Computed values

r²SCAN gives rhombohedral PbMg(CO3)2 (space group #148) an ε_∞ (r2SCAN) of 3.30.
r²SCAN gives MnRhGe (space group Ima2) a mean imaginary relative permittivity ε″ due to interband transitions in the 800–2500 nm range of 29.7, an average C_abs/V of a small sphere in water (λ = 700–1350 nm) of 4.4 μm² per μm³ and an average C_abs/V of a small sphere in water (λ = 400–700 nm) of 12.2 μm² per μm³.
BSE on r2SCAN gives cubic potassium hexafluorogallate (K3GaF6) (space group #225) a F K-edge linear dichroism of 0.00 Mb and an E_CBM − E_peak for the first F K-edge XANES peak (BSE) of 2.7 eV.
r2SCAN+U gives monoclinic MgNiGe2O6 (space group #15) a formation enthalpy of -2.05 eV/atom.
r2SCAN0 predicts that tetragonal cadmium(II) fluoride (CdF2) (space group #136) has a net magnetization of 0.00 Bohr magnetons per atom.
r²SCAN gives the (001) surface of YThCo4B4 (space group P4/mmm) (no spin) an E_surf of 2.00 J m⁻².
r²SCAN predicts that ScVO (space group P4/nmm) has a formation enthalpy of -2.15 eV/atom.
r²SCAN gives tetragonal TiGeO4 (space group #141) a G-modulus of 65 GPa and an E of 177 GPa.
r2SCAN+U predicts that monoclinic CaLa4Mo2O12 (space group #12) has a G-modulus of 52 GPa and an E of 138 GPa.
r²SCAN gives orthorhombic NaSrTa2O6F(011) (space group #74) an E_surf of 1.23 J m⁻².
PBEsol predicts that trigonal KYCu2P2 (space group #164) has a phonon-limited resistivity along the most conductive direction at 300 K of 30.66 μΩ-cm, an electrical resistivity anisotropy ratio (max/min) of 97.32, an electron-phonon resistivity at 77 K in the Ziman approximation of 5.91 μΩ-cm, a phonon-limited temperature coefficient of resistivity α (300 K) of 0.378 % per K, a τ_Drude(300 K) of 20.6 fs and a ħω_p (PBEsol) of 2.28 eV.
r²SCAN predicts that the (104) surface of Sc4PdZn3 (space group P4/mmm) has an E_surf of 1.41 J m⁻².
r²SCAN gives orthorhombic CaZn2O3(010) (space group #71) an E_surf of 0.76 J m⁻².
HSE06 predicts that tetragonal Ag2MgSiO4 (space group #82) has a computed band gap of 2.36 eV.
r²SCAN predicts that tetragonal NiRhAs (space group #129) has a bulk modulus B_0 of 208 GPa.
r2SCAN-L predicts that tetragonal K2CdGeS4 (space group #121) has a change of ¹¹³Cd's shielding with volume of 10.25 ppm per % and a maximum ¹¹³Cd CSA span of 80 ppm.